Formula & Functional & Remark & Result \\
\hline
amorphous As47Se53 & r²SCAN+rVV10 & a learned potential made the glass & mean Born charge (As) 1.34 e; mean Born charge (Se) -1.19 e \\
amorphous As50Se34Te16 & r²SCAN+rVV10 & a learned potential made the glass & mean Born charge (As) 1.01 e; mean Born charge (Se) -1.26 e; mean Born charge (Te) -0.53 e \\